Simulation summary

δ-AlHO2 in Pnnm; revPBE (remark: doubtful: it includes the strain energy of another functional's geometry); relative energy vs. the Pnma polymorph: 48.19 meV atom⁻¹